First-principles data

Compound & Space group & Case & Method & Remark & Result \\
\hline
As2NiO4 & No. 135 & element: Ni & PBEsol+U+V (U and V by linear response) & - & highest PBEsol+U+V on-site magnetic moment 1.70 μB \\
Ca3Ir4Ge4 & I-43m & - & DFT-r2SCAN & - & {100} Wulff area fraction 1 % \\
Mg24Ni7O32Pb & No. 221 & - & r²SCAN+U & - & bulk modulus B_0 170 GPa \\
Mn3Fe2Ge3 & P63/mcm & - & DFT-r2SCAN & - & maximum local magnetic moment 3.47 μB; net magnetization 1.55 T; absolute spin polarisation at the Fermi level 32 %; energetic preference for ferromagnetism over the lowest-lying alternative ordering 33 meV per magnetic atom \\
Al2Ca3Si2 & No. 71 & - & DFT-r2SCAN & - & E_form -0.50 eV per atom \\
As7F48N8S16Ta & No. 12 & - & rev-vdW-DF2 & - & E_form -1.54 eV per atom \\
beta-AlLiO2 & - & - & DFT-r2SCAN & - & net magnetic moment μ 0.00 Bohr magnetons per atom \\
SrInAs & Pnma & interstitial H & DFT-r2SCAN & in a cell of 12 atoms & H–host binding energy for a single guest atom -0.43 eV; ΔV_rel(H_i) 1.1 Å³ \\
Al24Ga7InN32 & No. 8 & - & r²SCANh & - & atomic volume 10.7 Å³ per atom \\
rock-salt ZrC & Fm-3m & dilute Pt solute & DFT-r2SCAN & - & E_sol(Pt_C) 2.03 eV; E_sol(Pt_C) at the solubility limit 3.73 eV; change in supercell volume on replacing one carbon atom with platinum 16.9 Å³ \\
AgMg2AlSe4 & Pmn21 & - & an optimally tuned hybrid (PBE-based, with a spin-orbit correction) & - & theoretical lowest direct band gap minus fundamental band gap from the optimally tuned hybrid 0.00 eV \\
InN2Zr3(0001) slab & No. 194 & - & DFT-r2SCAN & - & E_surf 1.84 J m-2 \\
Cu8Ho8NiPb7 & No. 8 & spin polarisation off & DFT-r2SCAN & - & ρ 10.77 g/cm^3; DOS(E_F) 0.374 per eV per atom \\
PRu2(100) slab & No. 62 & - & DFT-r2SCAN & - & E_surf 2.16 J m-2 \\
inverse trirutile Cr2O6W & - & - & DFT-HSE06 & - & theoretical smallest direct gap 3.08 eV; theoretical band-gap energy (incl. SOC) 2.82 eV \\
orthorhombic antiperovskite Ba3OSi & - & - & the study of doping limits (r²SCAN+rVV10, against HSE06's band edges) & - & p-type doping limit above the VBM -0.12 eV \\